Calculations on Ba<sub>2</sub>Ge<sub>5</sub>Si<sub>3</sub>O<sub>18</sub> (space group P-6, hexagonal) with DFT-HSE06 yield a calculated band gap of 5.33 eV.
Calculations on RbCaTiCl<sub>6</sub> (space group C2/c, monoclinic) with r²SCAN+U+rVV10 yield a site moments (Ti) of 0.84 μB.
With DFT-r2SCAN, we obtain for HfCuGa (space group P-6m2, hexagonal) an electrons per atom (filled shells, Ga 4p) of 2.7 and a band centre from the Fermi level (filled shells, Ga 4p) of -2.93 eV.
With DFT-r2SCAN, we obtain for Pt<sub>4</sub>AgAu<sub>4</sub> (space group I4/mmm, tetragonal) a unscreened plasma energy of free electrons of 6.16 eV, a least unscreened plasma energy over polarisations of 5.79 eV, a plasmonic quality −ε1/ε2 at 633 nm of 0.58, a sunlight absorbed by an opaque piece of 31 %, a daylight through a 10 nm film of 25 % and a width of hyperbolic range of 0.00 eV.
With DFT-r2SCAN, we obtain for Sr2Mg6AgZn (space group R-3m) an elastic constant (C11) of 59.0 GPa, an elastic constant (C12) of 16.3 GPa, an elastic constant (C13) of 25.5 GPa, an elastic constant (C33) of 51.8 GPa, an elastic constant (C44) of 30.0 GPa and an elastic constant (C14) of -10.7 GPa.
With DFT-r2SCAN, we obtain for YIrCu<sub>4</sub> (space group F-43m, cubic) a formation energy of -0.22 eV/atom.
Calculations on Sr<sub>2</sub>BiAlS<sub>5</sub> (space group Cmc2<sub>1</sub>, orthorhombic) with r²SCAN shifted to the HSE06 gap yield a refractive index at long wavelengths of 2.47, an electronic permittivity of 6.12, a refractive index at 589 nm of 2.64, a birefringence at long wavelengths of 0.060, a birefringence at 589 nm of 0.078 and a Abbe number of 11.
With r²SCAN+rVV10, we obtain for UHo₃K₃S₈ (space group R3̄m, no. 166) a nearest neighbours (U–S) of 2.72 Å, a nearest neighbours (Ho–S) of 2.73 Å and a nearest neighbours (K–S) of 3.18 Å.
Calculations on Ag2F3 (space group P4mm) with DFT-r2SCAN yield a formation energy of -1.16 eV/atom.
With r²SCAN+rVV10 shifted to the HSE06 gap, we obtain for C4H14Br4N2Pd (space group P21/c) a calculated onset above band gap of 0.04 eV, an onset of direct absorption at 10 per μm of 2.34 eV, a direct absorption at 589 nm of 0.00 per μm and an efficiency of an ideal solar cell 0.5 μm thick by direct absorption of 15.2 %.
Calculations on Li2Ba3TaO6 (space group P-3m1) with DFT-r2SCAN yield an interband ε2 (3 eV) of 0.62 and an interband ε2 (5 eV) of 1.8.
Calculations on Au<sub>8</sub>In<sub>2</sub>Ga (space group Immm, orthorhombic) with DFT-r2SCAN yield a states at the Fermi level per eV per atom of its element (Au 5d) of 0.086, a states at the Fermi level per eV per atom of its element (In 5s) of 0.12, a states at the Fermi level per eV per atom of its element (In 5p) of 0.41, a states at the Fermi level per eV per atom of its element (Ga 4s) of 0.12 and a states at the Fermi level per eV per atom of its element (Ga 4p) of 0.31.
With r²SCAN+rVV10, we obtain for CaIn<sub>2</sub>Bi<sub>2</sub> (space group I4/mmm, tetragonal) a states at the Fermi level per eV per atom of its element (Ca 3d) of 0.20, a states at the Fermi level per eV per atom of its element (In 5s) of 0.10, a states at the Fermi level per eV per atom of its element (In 5p) of 0.27, a states at the Fermi level per eV per atom of its element (Bi 6s) of 0.027 and a states at the Fermi level per eV per atom of its element (Bi 6p) of 0.48.
Calculations on Hf<sub>3</sub>N (space group R-3c, rhombohedral) with DFT-r2SCAN yield an absorption of a small sphere in water (400 to 700 nm) of 15 μm²/μm³ and an absorption of a small sphere in water (700 to 1350 nm) of 4.9 μm²/μm³.
Calculations on Sr<sub>2</sub>BiScO<sub>6</sub> (space group R-3, rhombohedral) with r²SCAN shifted to the HSE06 gap yield a refractive index at 589 nm (across c) of 2.08 and a refractive index at 589 nm (along c) of 2.05.
With r²SCAN+rVV10 shifted to the HSE06 gap, we obtain for C<sub>15</sub>H<sub>15</sub>O<sub>2</sub>RuS (space group P-1, triclinic) an onset of direct absorption at 1 per μm of 3.25 eV, a calculated onset above band gap of 0.07 eV, an onset of direct absorption at 10 per μm of 3.83 eV, a direct absorption at 589 nm of 0.00 per μm and an efficiency of an ideal solar cell 0.5 μm thick by direct absorption of 1.2 %.
Calculations on LiP<sub>4</sub>N<sub>7</sub> (space group Pmn2<sub>1</sub>, orthorhombic) with DFT-r2SCAN yield an electron mass (along c) of 0.65 m_e, an electron mass (along a) of 3.4 m_e and an electron mass (along b) of 4.3 m_e.
Calculations on V<sub>6</sub>O<sub>5</sub>F<sub>19</sub> (space group P1, triclinic) with DFT-HSE06 yield a calculated band gap of 3.50 eV.
With DFT-r2SCAN, we obtain for RhPTe (space group Pbca, orthorhombic) an electrons per atom (filled shells, Rh 4d) of 8.2, a band centre from the valence band top (filled shells, Rh 4d) of -3.06 eV, an electrons per atom (filled shells, P 3p) of 3.4, a band centre from the valence band top (filled shells, P 3p) of -3.81 eV, an electrons per atom (filled shells, Te 5s) of 1.8 and a band centre from the valence band top (filled shells, Te 5s) of -11.88 eV.
With DFT-r2SCAN, we obtain for Cu<sub>5</sub>Au<sub>4</sub>Ga (space group P-1, triclinic) a shear modulus of 31.4 GPa, a Young's modulus of 88.1 GPa, a Poisson ratio of 0.40, a density of 13.6 g/cm³, a hydrostatic bulk modulus of 150 GPa and a universal anisotropy index of 1.6.
With r²SCAN+U, we obtain for RaWF<sub>6</sub> (space group C2/m, monoclinic) a hole mass (at 5° from the normal to the ab plane) of 17 m_e and a hole mass (at 5° from a) of 34 m_e.
Calculations on LaMg<sub>2</sub>Ni<sub>2</sub> (space group I4/mmm, tetragonal) with DFT-r2SCAN yield an interband ε2 (0.5 eV) of 112, an interband ε2 (0.75 eV) of 48, an interband ε2 (1 eV) of 22, an interband ε2 (1.25 eV) of 23, an interband ε2 (1.5 eV) of 25 and an interband ε2 (2 eV) of 20.
Calculations on Cr<sub>2</sub>TiS<sub>4</sub> (space group Cm, monoclinic) with DFT-HSE06 yield a calculated least direct gap of 0.65 eV.
Calculations on K<sub>2</sub>HoWO<sub>4</sub>(PO<sub>4</sub>) (space group Ibca, orthorhombic) with r²SCAN shifted to the HSE06 gap (remark: 4f levels left out) yield an onset of direct absorption at 1 per μm of 6.48 eV, a calculated onset above band gap of 0.28 eV, an onset of direct absorption at 10 per μm of 6.88 eV, a direct absorption at 589 nm of 0.00 per μm and an efficiency of an ideal solar cell 0.5 μm thick by direct absorption of 0.0 %.